formula & system & functional & remark & result \\
\hline
clean Ru(0001) & reaction Ru(tmm)(CO)3 → Ru(tmm)(CO)2* + CO* (Ru(tmm)(CO)3 = tricarbonyl(trimethylenemethane)ruthenium) at a full inhibitor layer of benzoic acid (bound by PhCOOH → C7H5O2* + ½ H2; 1.9 per nm²), 1.57 nm² surface unit cell, gas-phase pressure of 10 Pa & transition-state theory on optB88-vdW//r2SCAN+rVV10 & not checked against measurements; from a constrained structure, not a true saddle; the inhibitors move aside, over an unknown barrier; the top is only an upper limit; the top may be a constrained point on the way into the layer; with estimated vibrations & decadic logarithm of the rate coefficient in s⁻¹ for reaction out of the adsorbed state at 250 °C -5.6; log k_b (base 10, backward reaction, s⁻¹) at 250 °C -7.0; base-10 logarithm of the reactive sticking coefficient, 250 °C -17.2 \\
a-Al2O3 with a surface OH coverage of 7.2 per nm² & reaction [C2H3O2]* + MoO2(acac)2 → acac* + [C2H3O2]MoO2(acac)* (MoO2(acac)2 = bis(acetylacetonato)dioxomolybdenum) at a full inhibitor layer of acetic acid (bound by AcOH + OH* → C2H3O2* + H2O; 5.4 per nm²), less one molecule per cell,, 1.11 nm² surface unit cell, gas-phase pressure of 10 Pa & transition-state theory on rev-vdW-DF2//r2SCAN+rVV10 & not checked against measurements; from a constrained structure, not a true saddle; one patch of a glass that a learned potential made; the reference layer relaxed to a lower form; the slab has a lower form; with estimated vibrations & decadic logarithm of the rate coefficient in s⁻¹ for reaction out of the adsorbed state at 250 °C -12.4 \\
hydroxylated monoclinic HfO2(-111), with 2.3 terminal OH and 2.3 bridging OH per nm² & reaction MoCl5 → MoCl4* + Cl* at a full inhibitor layer of aniline (bound by aniline + OH* → C6H6N* + H2O; 4.6 per nm²), 1.31 nm² cell, gas at 10 Pa & transition-state theory on HSE06-D3(BJ)//r2SCAN+rVV10 & not checked against measurements; from a constrained structure, not a true saddle; with estimated vibrations & decadic logarithm of the rate coefficient in s⁻¹ for reaction out of the adsorbed state at 400 °C -30.5 \\
(0001) facet of wurtzite-type ZnO bearing 5.6 bridging hydroxyl (OH) groups per square nanometer & reaction [C4H9S]* + Ru(EtCp)2 → EtCp* + [C4H9S]Ru(EtCp) (Ru(EtCp)2 = bis(ethylcyclopentadienyl)ruthenium) at a full inhibitor layer of butanethiol (bound by BuSH + OH* → C4H9S* + H2O; 5.5 per nm²), less one molecule per cell,, 1.44 nm² surface unit cell, gas-phase pressure of 10 Pa & transition-state theory on optB88-vdW//r2SCAN+rVV10 & not checked against measurements; from a constrained structure, not a true saddle; the polar slab has an unscreened field; with estimated vibrations & decadic logarithm of the rate coefficient in s⁻¹ for reaction out of the adsorbed state at 250 °C -39.4 \\
clean W(110) & reaction [C6H12BO2]* + MoCl5 → Cl* + [C6H12BO2]MoCl4* at a full inhibitor layer of pinacolborane (bound by HBpin → BC6H12O2* + ½ H2; 2.7 per nm²), 1.48 nm² surface unit cell, gas-phase pressure of 10 Pa & transition-state theory on optB88-vdW//r2SCAN+rVV10 & not checked against measurements; each molecule is taken to wait as the bound ion; from a constrained structure, not a true saddle; the adsorbed precursor is ionized, so this holds only at about one per cell; the top may be a constrained point on the way into the layer; the top may be too high; with estimated vibrations & decadic logarithm of the rate coefficient in s⁻¹ for reaction out of the adsorbed state at 400 °C -6.0 \\
hydroxylated monoclinic ZrO2(-111), with 4.5 bridging OH per nm² & reaction Ru(acac)2(CO)2 → Ru(acac)2(CO)* + CO (Ru(acac)2(CO)2 = bis(acetylacetonato)dicarbonylruthenium), 1.33 nm² cell, gas at 10 Pa & transition-state theory on HSE06-D3(BJ)//r2SCAN+rVV10 & r2SCAN+rVV10 missed its lab check on sticking probabilities; crowded by its periodic images; includes a rearrangement of the surface; the adsorbed molecule has a nearly broken bond; with estimated vibrations & decadic logarithm of the rate coefficient in s⁻¹ for reaction out of the adsorbed state at 250 °C -11.5 \\
native oxide of Co metal (wurtzite CoO(0001) model, 5.7 bridging OH groups per nm²) & reaction O-H* + Ru(EtCp)2 → O-Ru(EtCp)* + EtCpH (Ru(EtCp)2 = bis(ethylcyclopentadienyl)ruthenium) at a full inhibitor layer of butylphosphonic acid (bound by BuPO3H2 → PC4H10O3* + H*; 2.8 per nm²), 1.40 nm² surface unit cell, gas-phase pressure of 10 Pa & transition-state theory on HSE06-D3(BJ)//r2SCAN+rVV10 & not checked against measurements; an unconfirmed saddle; with estimated vibrations & decadic logarithm of the rate coefficient in s⁻¹ for reaction out of the adsorbed state at 250 °C -29.3 \\
a-SiO2 with a surface OH coverage of 4.1 per nm² & reaction O-[C10H23Si]* + MoO2Cl2 → O-MoOCl2(O[C10H23Si])* at a full inhibitor layer of (dimethylamino)dimethyl(octyl)silane (bound by SiMe2(nOct)(NMe2) + H* → SiC10H23* + C2H7N; 2.8 per nm²), 1.45 nm² surface unit cell, gas-phase pressure of 10 Pa & transition-state theory on ωB97M-V//r2SCAN+rVV10 & not checked against measurements; an unconfirmed saddle; one patch of a glass that a learned potential made; the slab has a lower form; with estimated vibrations & decadic logarithm of the rate coefficient in s⁻¹ for reaction out of the adsorbed state at 400 °C -3.2 \\
amorphous Si3N4 with 4.3 NH2 and 4.3 NH per nm² & reaction N-H* + Ru(EtCp)2 → N-Ru(EtCp)* + EtCpH (Ru(EtCp)2 = bis(ethylcyclopentadienyl)ruthenium) at a full inhibitor layer of octylphosphonic acid (bound by OctPO3H2 + NH2* → PC8H18O3* + NH3; 4.3 per nm²), 1.16 nm² cell, gas at 10 Pa & transition-state theory on optB88-vdW//r2SCAN+rVV10 & not checked against measurements; from a constrained structure, not a true saddle; its edge-sharing tetrahedra may be unusually reactive; one patch of a glass that a learned potential made; other bonds change too; the slab has a lower form; with estimated vibrations & decadic logarithm of the rate coefficient in s⁻¹ for reaction out of the adsorbed state at 250 °C -67.1 \\
amorphous MoO3, OH coverage 4.1 nm⁻² (native MoOx model) & reaction Ru(tmm)(CO)3 → Ru(tmm)(CO)2* + CO (Ru(tmm)(CO)3 = tricarbonyl(trimethylenemethane)ruthenium) at a full inhibitor layer of bis(dimethylamino)dimethylsilane (bound by SiMe2(NMe2)2 + H* → SiC4H12N* + C2H7N; 2.0 per nm²), less one molecule per cell,, 1.46 nm² surface unit cell, gas-phase pressure of 10 Pa & transition-state theory on rev-vdW-DF2//r2SCAN+rVV10 & not checked against measurements; an unconfirmed saddle; one patch of a glass that a learned potential made; with estimated vibrations & decadic logarithm of the rate coefficient in s⁻¹ for reaction out of the adsorbed state at 250 °C -3.6 \\
amorphous WO3 with 4.1 OH/nm² (model of the native oxide on W) & reaction Ru(chd)(CO)3 → C9H7O3Ru* + H* (by C-H scission; Ru(chd)(CO)3 = tricarbonyl(1,3-cyclohexadiene)ruthenium), 1.46 nm² surface unit cell, gas-phase pressure of 10 Pa & transition-state theory on HSE06-D3(BJ)//r2SCAN+rVV10 & r2SCAN+rVV10 missed its lab check on sticking probabilities; a higher saddle may lie on the way; an unconfirmed saddle; an upper limit; one patch of a glass that a learned potential made; with estimated vibrations & decadic logarithm of the rate coefficient in s⁻¹ for reaction out of the adsorbed state at 250 °C -9.8 \\
clean Mo(110) & reaction Ru(tmm)(CO)3 → Ru(tmm)(CO)2* + CO* (Ru(tmm)(CO)3 = tricarbonyl(trimethylenemethane)ruthenium) at a full inhibitor layer of bis(dimethylamino)dimethylsilane (bound by SiMe2(NMe2)2 → SiC6H17N2* + ½ H2; 2.0 per nm²), 1.54 nm² surface unit cell, gas-phase pressure of 10 Pa & transition-state theory on rev-vdW-DF2//r2SCAN+rVV10 & not checked against measurements; from a constrained structure, not a true saddle; the inhibitors move aside, over an unknown barrier; the rate leaves out the wait in a deeper state, so may be far too fast; the top may be a constrained point on the way into the layer; with estimated vibrations & decadic logarithm of the rate coefficient in s⁻¹ for reaction out of the adsorbed state at 250 °C 10.1 \\